Formula  Symmetry  Case  Theory  Remark  Result
gaseous Zn(NEt2)2  -  name: bis(diethylamido)zinc  ωB97M-V without VV10//ωB97X-D3(BJ)  -  electric dipole moment 0.00 D
dissociation step *CHCC → *CHC + *C on the (10-11) facet of Ru  -  -  harmonic transition-state theory on rev-vdW-DF2  this method missed its lab check on barriers  lg(k_fwd/s⁻¹) at 200 °C 3.7; lg(k_fwd/s⁻¹) at 300 °C 5.3; lg(k_fwd/s⁻¹) at 400 °C 6.5; log10 kb (s⁻¹ per site, unit coverages) at 300 °C -2.5
substitutional N on one Si site 2.5 Å below the Si-terminated (112) surface of tetragonal WSi2  -  N shifts off the site during geometry optimization  rev-vdW-DF2  this method missed its lab check on pure metals; metastable, as a structure with a displaced host atom lies lower  energy change on replacing one silicon atom with nitrogen drawn from gaseous NH3 less 3/2 H2, the removed atom going to solid silicon 2.78 eV; solute segregation energy (zero at the corresponding site 4.4 Å deep, negative where this site is more stable) -1.14 eV
Si (silicon)  Fd-3m  ordered alloy formed by replacing 1 out of every 16 Si atoms with O, uncharged Imm2 Si15O, (111)[11-2] slip system, all stresses but the applied shear relaxed  r2SCAN  the cell distorts with no load, and only one orientation of that was followed  strain energy at 21% shear strain 105.6 meV/atom; strain energy at 24.5% shear strain 137.4 meV/atom; strain energy at 28% shear strain 170.6 meV/atom; strain energy at 31.5% shear strain 204.6 meV/atom; strain energy at 35% shear strain 238.4 meV/atom
monoclinic YAl3N4  Cm  O at an interstitial site, ordered alloy  r2SCAN with HSE06 band edges  a lower state may be missing; the host's gap may be too narrow  charge-state transition level (2-/0) referenced to the VBM 2.24 eV; charge-state transition level (2-/0) under the CBM 1.47 eV
*CH3OH → *CH2OH + *H on CO*-precovered Rh(111), 9.9 CO* nm⁻²  -  simulation cell of 1.01 nm² in the surface plane  harmonic transition-state theory on optB88-vdW//rev-vdW-DF2  the same calculation in rev-vdW-DF2 missed its lab check on clean surfaces' barriers; the barrier may be too high, as the path starts above the reactants' lowest state  lg(k_fwd/s⁻¹) at 200 °C 4.2; lg(k_fwd/s⁻¹) at 300 °C 5.8; lg(k_fwd/s⁻¹) at 400 °C 6.9; log10 kb (s⁻¹ per site, unit coverages) at 300 °C 10.4
amorphous In-Ga oxide (In:Ga = 3:1)  -  In atom (with a share of the trapped electrons; neighbours O at 2.08, 2.10, 2.19, 2.27 and 2.38 Å; nearest metal In at 3.05 Å; 5.49 Å from the defect) at interstitial H (charge -1; as a hydroxyl; nearest metals In at 2.6 Å, Ga at 2.6 Å, In at 2.8 Å, In at 2.8 Å and In at 3.1 Å)  r2SCAN  such values missed their lab check, which had only other elements; a learned potential made the glass; it may ionize in a larger cell; metals trap two of the electrons, and in HSE06 such forms are almost never as stable as charge +1; includes a lasting rearrangement of the glass  QCC C_Q for In-115 -234 MHz; electric field gradient asymmetry parameter 0.63
KCu4Se3  P4/mmm  r2SCAN structure  HSE06 + Boltzmann transport with a constant relaxation time  the same calculation in r2SCAN missed its lab check on Hall coefficients for a constant mean free path; so anisotropic that a polycrystal's value can lie far from the mean  ordinary low-field Hall coefficient RH for B ∥ a at 295 K (negative for electrons) 10.8 ×10⁻¹⁰ m³/C; weak-field ordinary Hall constant at 295 K for a c-axis field (positive if hole-like) 3.89 ×10⁻¹⁰ m³/C; ordinary RH at 295 K (low-field limit, directional average, negative if electron-like) 8.50 ×10⁻¹⁰ m³/C
hexagonal GaN (gallium(III) nitride)  P63mc  WZ structure, constant hydrostatic P = 4 GPa, tension ∥ [2-1-10], other σij relaxed, σ and ε referenced to the hydrostatic state at P  RPBE  -  tensile Cauchy stress σ at a strain of 15% 28.8 GPa; tensile Cauchy stress σ at a strain of 17.5% 31.2 GPa; tensile Cauchy stress σ at a strain of 20% 32.9 GPa; tensile Cauchy stress σ at a strain of 22.5% 34.0 GPa; tensile Cauchy stress σ at a strain of 25% 34.3 GPa; tensile Cauchy stress σ at a strain of 27.5% 33.9 GPa
a free-standing (-111) film of 6 cation layers cut from monoclinic (P21/c) ZrO2  -  bare, doped with 1 Si for Zr per 44 Å² cell, dopants in the second cation layer  one-shot HSE06 on r2SCAN+rVV10 orbitals and geometries  the same calculation in r2SCAN+rVV10 missed its lab check  energy change on moving Si from the middle of the film to this site (negative if favorable) -0.104 eV per Si
monoclinic Al7BN8  Cm  Al-site Mo, atomically ordered alloy, substitution at the 4b Wyckoff site, 4 neighbouring N atoms, average site–N distance 1.90 Å  HSE06  less sure for a partly filled d or f shell; a charge may not be stable; the carriers may be the host's own; the host's gap may be too narrow  charge-state transition level (3-/2-) referenced to the VBM 5.00 eV; charge-state transition level (3-/2-) under the CBM 0.06 eV
bis(N,N'-diisopropylacetamidinato)iron adsorbed on hydroxylated α-Al2O3(0001), with 15.3 bridging OH per nm²  -  undissociated, 0.73 molecules/nm²  HSE06-D3//r2SCAN+rVV10  not checked against measurements  adsorption energy, defined as E(adsorbate/surface) − E(surface) − E(free adsorbate) -1.37 eV